Task: estimate the HISS result for the (010) Ge2STe surface in P2_1/m (4.0 Å thick).
Answer: ionization energy 5.08 eV

Task: estimate the r²SCAN result for the (010) YScO4 surface in Cm (3.5 Å thick).
Answer: ionization energy 5.09 eV

Q: What does HSE06 give for the (010) ScAgSnS3 surface in Cmcm (20.5 Å thick)?
A: The ionization energy is 5.39 eV.

Q: What does optB86b-vdW+U give for a free-standing 2D crystal of SnZnSeTe in P6_3mc (1 ML) (remark: doubtful)?
A: The ionization energy is 6.21 eV.

Q: What does r2SCAN+D4+SOC give for the (110) surface of RaF2 in Fm-3m (9.0 Å film)?
A: The ionization energy is 6.49 eV.

Q: What does r²SCAN give for the (010) Li2CaI4 surface in C2/m (11.4 Å thick)?
A: The ionization energy is 6.09 eV.

Q: What does mBEEF give for the (010) surface of SrLaAgSe3 in P21/m (8.5 Å film)?
A: The ionization energy is 5.27 eV.

Q: What does LDA give for the (010) InAl4As2Sb3 surface in Cm (6.4 Å thick)?
A: The ionization energy is 5.20 eV.

Q: What does HSE06 give for the (001) surface of CsBH4 in F-43m (14.4 Å film)?
A: The ionization energy is 7.28 eV.

Task: estimate the r²SCAN result for the (10-10) Pb6Se5Te surface in P-3m1 (11.3 Å thick).
Answer: ionization energy 5.01 eV

Task: estimate the r²SCAN result for the (001) K4InBr5 surface in I4/m (6.5 Å thick).
Answer: ionization energy 5.26 eV

Q: What does r²SCAN give for the (001) PdNi4S8 surface in F-43m (4.7 Å thick)?
A: The ionization energy is 5.55 eV.